Computed values

At the RPBE//rev-vdW-DF2 level, Ir(EtCp)(cod) adsorbed on Ir(111) precovered with 3.7 NH per nm² (1.61 nm² cell, cod: 1,5-cyclooctadiene) (remark: the same calculation in rev-vdW-DF2 missed its lab check on clean surfaces; the search may have missed a lower arrangement of the layer) shows an adsorption energy, with more negative values meaning stronger binding of 0.35 eV.
According to optB88-vdW//rev-vdW-DF2, the elementary step Si2H6* → SiH3SiH2* + H* on the Si termination of tetragonal MoSi2(112) at 7.3 nm⁻² O precoverage (1.24 nm² cell) (remark: not checked against measurements; the surface itself rearranges; the layer rearranges into a lower form than its reference; the layer has a lower arrangement that the search missed; may include a further rebuilding of the surface) has a ΔE_rxn (species adsorbed separately) of -0.70 eV.
According to RPBE//rev-vdW-DF2, CH3C(ads) on Al3Sc(111) with Al/Sc termination (remark: the same calculation in rev-vdW-DF2 missed its lab check) has an E_f (vs. CH4(g), H2(g)) of 2.70 eV.
At the r²SCAN level, interstitial O at the metastable form of the coincidence interface of Si-terminated NiSi2(111) with N-terminated TiN(111) (one solute atom per 0.88 nm², matched at 7:12 surface cells, rotated by 10.9°, TiN strained by -2.8% and -2.8%) (remark: not checked against measurements; an idealized interface, with no sites tried inside the TiN; the clean interface may be only metastable; a lower, rearranged form isn't counted; the fracture surfaces are metastable; a lower, rearranged form on a fracture surface isn't counted; the conductor would break within itself first) shows a bulk-to-free-surface segregation energy of an interstitial solute, bulk NiSi2 to NiSi2 fracture surface (negative ⇒ segregation favoured) of -1.96 eV.